Computed values

RPBE//r2SCAN+rVV10 gives the reaction Y* + F* + HNMe2(g) → Y(NMe2)* + HF(g) at a top Y atom (originally bonded to 8 F) on YF3 (010) surface (lateral cell area of 1.66 nm²) (remark: not checked against measurements) a ΔE_rxn for the ligand-uptake step of 2.02 eV.
r2SCAN+rVV10 gives antipolar orthorhombic (Pbca) HfO2 with Gd on 3.12% of the cation sites and Nb on 3.12% of the cation sites (stress-free, one quasi-random Hf30GdNbO64 cell) an average effective coordination number of O of 3.4 and a mean bond distance of O to its bonded neighbours of 2.131 angstrom.
RPBE + transition-state theory with r2SCAN vibrations predicts that Al2Lu (Fd-3m) (stoichiometric crystal) (remark: the same calculation in r2SCAN missed its lab check on diffusion in compounds; a lower path may exist) has a diffusion activation energy Q at 300 °C for net transport of entire formula units (not tracer diffusion) of 2.49 eV, a lg(D/(cm²/s)) for net, non-tracer transport of entire formula units, T = 100 °C of -35.1, a lg(D/(cm²/s)) for net, non-tracer transport of entire formula units, T = 300 °C of -23.3 and a lg(D/(cm²/s)) for net, non-tracer transport of entire formula units, T = 400 °C of -20.1.
r2SCAN on HSE06 geometries gives the point defect C_{B} in cubic BN (No. 216) (charge 0, spin 1/2, about C3v symmetry, nucleus: N with 4 B at 1.55 to 1.56 Å, 3.75 Å from the atom with the most spin, mean of 3 alike) (remark: this charge is never the stable one; in a test radical the isotropic part was over 25% off the all-electron value) an isotropic ¹⁴N hfcc of 6.09 MHz and a dipolar hyperfine coupling T of ¹⁴N (A∥ = A_iso + 2T) of 0.28 MHz.
HSE06 + Boltzmann transport with a constant mean free path gives cubic Sc3TlC (No. 221) (r2SCAN-relaxed structure) (remark: the same calculation in r2SCAN missed its lab check; its Fermi surface is small, so slight doping could change this greatly) a low-field ordinary Hall constant at 295 K (positive if hole-like) of -263 ×10⁻¹⁰ m³/C.
B2GP-PLYP-D3(BJ)//ωB97X-D3(BJ) gives the gas-phase electron–MoHF5 collision process yielding the MoF5⁺ fragment ion, a neutral H atom and 2 free electrons (remark: not checked against measurements) an Eth (thermochemical, 0 K) of 11.06 eV.
r2SCAN with HSE06 band edges predicts that the point defect Re_{Zr} in ferroelectric orthorhombic ZrO2 (atoms exchanged with reservoirs of the pure elements) (remark: not checked against measurements) has a formation energy (EF = Eg/2) of 7.38 eV and a most stable charge state with the Fermi level at midgap of 1 e.
ωB97M-V//ωB97X-D3(BJ) gives VOCl⁻ formation by electron attachment to gas-phase VO2Cl with loss of a neutral oxygen atom (remark: not checked against measurements; unsure, as CCSD(T) disagrees) an Eth (thermochemical, 0 K) of 3.24 eV.
HSE06 ΔSCF on r2SCAN+rVV10 geometries predicts that a surface O atom (bonded to Si, and to Zr of the adsorbate; 0.3 Å below the adsorbate-free surface's top heavy atom) beside the adsorbed product of the step O-Zr(C5H5)(NMe2)2* + NH3 → O-Zr(C5H5)(NH2)(NMe2)* + HNMe2 (earlier: ZrCp(NMe2)3 binds at O-H and loses NMe2 as HNMe2) on (101) face of alpha-cristobalite SiO2 carrying 4.9 hydroxyls per square nanometre as single silanols (at a coverage of 0.61/nm²) (remark: its lab check passed, but had no case like this; the product may have lower forms) has an O 1s core ionization energy (relative to the vacuum level of the surface with no adsorbate, calibrated using one experimental peak) of 536.40 eV and an O 1s relative binding energy (substrate line set to zero) of -1.55 eV.
PBE0-D3(BJ)//ωB97X-D3(BJ) gives gaseous Ni(MeCp)F (name: fluoro(methylcyclopentadienyl)nickel) (remark: not checked against measurements) an IP_vert of 8.51 eV and an adiabatic ionization energy of 8.24 eV.
r2SCAN+rVV10 gives the etch step *ReCl2 + *Cl → ReCl3(g) (the Re is an adatom, and takes Cl from the terrace) on Re(0001) with 5.7 Cl/nm² on the terrace (lateral cell area of 1.05 nm²) (remark: not checked against measurements) a barrier height of 1.01 eV and an Ea,rev (from the adsorbed products) of 0.37 eV.
LAK on r2SCAN geometries predicts that a Zn atom (bonded to 4 O; 3.88 Å from the defect) (the lower in coupling of 2 such) at an O vacancy holding one H (charge -1; as H on metal; the missing O was bonded to 1 In and 3 Ga; nearest metals Ga at 2.0 Å, Ga at 2.2 Å, Ga at 2.5 Å, In at 2.5 Å and In at 2.9 Å) in InGaZnO4 with an amorphous structure (remark: such values missed their lab check; a learned potential made the glass; metals trap two of the electrons, and in HSE06 such forms are almost never as stable as charge +1) has an electric quadrupole interaction constant C_Q(⁶⁷Zn) of -10.9 MHz.
r2SCAN+rVV10 predicts that the reaction MoF6 → MoF5* + F* (dissociative adsorption) on pristine Co(0001) surface (0.84 nm² slab cell) (remark: the saddle covers only a later part of the step) has a zero-point-energy correction to the energy barrier from the initial state of the path of 0.00 eV and a zero-point vibrational energy (ZPVE) correction to the TS energy, relative to the separated reactants of -0.04 eV.
r2SCAN predicts that cubic Cu (No. 225) (under uniaxial tension along [221], all other stress components relaxed) has a separation of the neighboring copper atoms pulled apart most under tensile loading to 0% strain of 2.527 angstrom, a separation of the neighboring copper atoms pulled apart most under tensile loading to 1% strain of 2.552 angstrom, a separation of the neighboring copper atoms pulled apart most under tensile loading to 2.5% strain of 2.591 angstrom, a separation of the neighboring copper atoms pulled apart most under tensile loading to 5% strain of 2.664 angstrom, a separation of the neighboring copper atoms pulled apart most under tensile loading to 6.2% strain of 2.704 angstrom and a separation of the neighboring copper atoms pulled apart most under tensile loading to 7.5% strain of 2.746 angstrom.
PBEsol (partly with r2SCAN force constants) + T-matrix and Boltzmann transport gives the point defect Ce_{Al} in AlN (charge state +1, free-carrier scattering neglected, directionally averaged) (remark: the same calculation in r2SCAN missed its lab check on dopants that give free carriers; the defect's scattering is probably a little low) a threshold defect concentration (10% decrease in lattice thermal conductivity κ_lat, 300 K) of 1.6e+18 cm⁻³ and a threshold defect concentration (50% decrease in lattice thermal conductivity κ_lat, 300 K) of 3.7e+19 cm⁻³.
ωB97M-V//ωB97X-D3(BJ) gives gaseous NbCl4 (name: niobium tetrachloride) a proportion of Nb 4d character in the vertically ionised molecular orbital of 64 %, a proportion of Cl 3p character in the vertically ionised molecular orbital of 29 %, a portion of the vertically ionised orbital falling outside the shells occupied in the free atoms of 6 % and a r.m.s. radius of the orbital that loses an electron on vertical ionisation of 1.6 angstrom.
rev-vdW-DF2//r2SCAN+rVV10 predicts that the reaction N-H* + MoCl5 → N-MoCl4* + HCl on amorphous Si3N4 with 4.3 F and 4.3 NH per nm² (1.16 nm² cell) (remark: r2SCAN+rVV10 missed its lab check on barriers; its edge-sharing tetrahedra may be unusually reactive; one patch of a glass that a learned potential made; the slab has a lower form) has a barrier height measured from the adsorbed state of 0.88 eV and an apparent barrier (transition state vs. separated reactants) of 0.05 eV.
r2SCAN+rVV10//rev-vdW-DF2 predicts that I/Al3Ti(110) adlayer system with atomic I on the Al termination (simulation cell of 1.4 nm² in the surface plane) (remark: not checked against measurements) has an adlayer formation energy per adsorbate at 5.7/nm², with gas-phase I2 as the reference state of -1.62 eV and an adlayer formation energy per adsorbate at 6.4/nm², with gas-phase I2 as the reference state of -1.55 eV.
LAK on r2SCAN geometries gives a Zn atom (neighbours O at 1.90, 1.96 and 2.00 Å; nearest metal Zn at 2.56 Å; 1.77 Å from the defect) with the most spin in its sphere at an O vacancy (charge +1; the missing O was bonded to 1 In, 1 Ga and 2 Zn; nearest metals Zn at 1.8 Å, Zn at 2.1 Å, In at 2.1 Å, Ga at 2.4 Å and Zn at 3.5 Å) in amorphous In-Ga-Zn-O (In:Ga:Zn = 1:1:2) (remark: a learned potential made the glass; it may ionize in a larger cell; this form is never the stable one in HSE06) a site-projected s spin magnetisation (PAW sphere) of 0.048 electrons, a spin-up minus spin-down p occupancy of the atom's PAW sphere of 0.053 electrons and a net spin of d character in the atom's projector augmented-wave sphere of 0.011 electrons.
r2SCAN+rVV10 gives a full inhibitor layer of trimethoxy(propyl)silane (bound by Si(nPr)(OMe)3 → SiC5H13O2* + CH3O*) on amorphous MoO3, OH coverage 4.1 nm⁻² (native MoOx model) (1.46 nm² supercell, coverage of 1.4 molecules/nm²) (remark: not fully relaxed; one patch of a glass that a learned potential made; the reference surface relaxed to a lower form) a widest opening diameter with the most weakly bound molecule removed of 7.3 angstrom, a fraction of surface area covered by the molecules' vdW spheres of 0.75, a maximum opening diameter of 2.5 angstrom and a mean z_top of the molecules above the surface of 3.7 angstrom.
HSE06 predicts that v_{Si}-B_{Ge} in zinc-blende SiGe (an ordered alloy, charge -1, spin 1, about C3v symmetry, nucleus: Ge with 4 Si at 2.40 to 2.41 Å, 4.08 Å from the atom with the most spin, mean of 3 alike) (remark: the ground state is unsure; the isotropic part lacks core polarization) has a principal HFCC A(⁷³Ge), smallest in magnitude of -3.36 MHz, an intermediate-magnitude principal value of the ⁷³Ge hyperfine tensor of -3.48 MHz and a germanium-73 hyperfine interaction along the principal axis of strongest coupling of -5.73 MHz.
r2SCAN + a wind-force scattering model gives the impurity-diffusion jump of one niobium atom into a neighboring ruthenium vacancy in hexagonal Ru (No. 194) (hop length 2.7 Å, hop vector (1, 1, 0) in units of the lattice vectors a, b, c) (remark: this method missed its lab check; its sign is often wrong in transition metals) a wind effective charge–resistivity product K for current along the hop direction (negative if the atom is pushed with the electrons) of 108 μΩ cm.
B2GP-PLYP-D3(BJ)//ωB97X-D3(BJ) gives the gas-phase dissociative electron attachment e⁻ + MoO(Me-amd)2 → Mo(Me-amd)2 + O⁻ (Me-amd: N,N'-dimethylacetamidinato) (remark: not checked against measurements) an Eth (thermochemical, 0 K) of 5.89 eV.
DD-PBE0 on HSE06 geometries predicts that the point defect O_{i} in hexagonal La2O3 (charge +1, spin 1/2, about Ci symmetry, nucleus: O with 1 O at 1.32 Å and 3 La at 2.55 to 2.60 Å, part of the defect and with the most spin, mean of 2 alike) (remark: this charge is never the stable one) has an a_iso(¹⁷O) of -35.3 MHz, an A_dip(¹⁷O) (A∥ = A_iso + 2A_dip) of -76.7 MHz and a ∫(ρ↑ − ρ↓) dV over the atom's Voronoi cell of 0.426 electrons.
r2SCAN+rVV10 gives the reaction NH2* + aniline → NHPh* + NH3 (surface group's replacement) on amorphous Si2N2O with 1.7 NH2, 3.4 OH and 3.4 NH per nm² (periodic cell with a 1.18 nm² cross section) (remark: not checked against measurements; one patch of a glass that a learned potential made) an adsorption energy prior to reaction (negative values indicate binding) of -0.87 eV and a net energy change from isolated reactants to isolated products at the most favorable site examined of -0.31 eV.
r2SCAN (VASP) predicts that P_Sb at the ISF on the (111) plane in cubic AlSb (No. 216) (defect charge 0, its bulk site taken as zero) (remark: not checked against measurements) has an E_site (hexagonal stacking, 0.5 Å from the fault midplane toward the anion face) of 0.026 eV, a site energy ΔE in a hexagonal (h) stacking environment, 3.1 Å from the centre of the planar defect towards the cation-terminated face of 0.022 eV, a segregation energy E_seg (negative if favorable) in locally cubic stacking, 4.0 Å from the fault center on the anion-face side of 0.008 eV and a segregation energy E_seg (negative if favorable) in locally cubic stacking, 11.2 Å from the fault center on the anion-face side of 0.000 eV.
r2SCAN gives Pd vacancy in Pd2Al3 (P-3m1) a defect relaxation volume (180-site supercell) of -5.1 Å³ and a shortest vacancy–Al distance of 2.47 angstrom.
HSE06 predicts that the point defect Ga_{i} in rutile SnO2 (No. 136) (in the energetically most favorable arrangement on its migration route) (remark: not checked against measurements) has a minimum principal component of the elastic dipole tensor, charge state +3, Fermi level at the valence band maximum (positive for expansion) of 6.2 eV, an intermediate principal value of the elastic dipole tensor (positive = expansive) for charge state +3, Fermi level at the VBM of 10.7 eV and a P1 in the +3 charge state for EF = Ev (elastic dipole principal values ordered P1 ≥ P2 ≥ P3, positive for dilatation of the crystal) of 18.3 eV.
PBEsol ΔSCF on r2SCAN+rVV10 geometries gives an O atom (bonded to Si and Ti of the surface) of adsorbed atomic O on clean C54-TiSi2(001) slab (at a coverage of 0.64/nm²) (remark: not checked against measurements; the thin slab distorts; the surface is metastable, as it has a lower form) a shift in O 1s core ionisation energy (binding energy plus adsorbate-free surface work function) relative to oxygen attached to 2 H in H2O gas of -5.98 eV.
HSE06 predicts that v_{Zn}-Cu_{Zn} in ZnO (charge -2, spin 1/2, about Cs symmetry, nucleus: Zn with 4 O at 1.94 to 1.97 Å, 3.29 Å from the atom with the most spin) (remark: the isotropic part lacks core polarization) has a ⁶⁷Zn Fermi contact parameter a of -1.21 MHz and an axial component (A∥ − A_iso)/2 of the ⁶⁷Zn hyperfine tensor of 0.19 MHz.
r2SCAN+rVV10 gives Nb dopant on the Zr site at the 180° (010) domain wall in orthorhombic Pca2_1 ZrO2 (DW type: locally Pbca with tetragonal pattern inverted and no polar-layer offset, charge: +1, defect position in nonpolar parent cell: (0, 0, 0), DW area per defect: 54 Å²) a minimum Nb bond length at the lowest-energy domain-wall site of 1.90 angstrom, a Bader charge on Nb at the lowest-energy domain-wall site of 2.89 e, a smallest Nb bond length, lower-energy domain of 1.90 angstrom and a Bader charge on Nb in the energetically favoured domain of 2.89 e.
LDA on r2SCAN+rVV10 geometries gives a Pca2_1 HfO2 (001) slab in vacuum (2 cation layers) (26 Å² surface cell with 1 F⁻ attached to the positive face and F on 1 of the negative face's O sites, polar along [001], faces identified by polarization as cut) (remark: not checked against measurements; the film left that phase as it relaxed, and what it became depends on the search) a slab excess energy over the bulk crystal and isolated HF and H2O at 0 K, divided by the combined area of both faces of 1.021 J m⁻², a formation energy relative to bulk monoclinic P21/c and gas-phase HF and H2O at 0 K of 883.6 meV per cation and a vacuum-level shift on going from the negatively to the positively polarised face of 0.92 eV.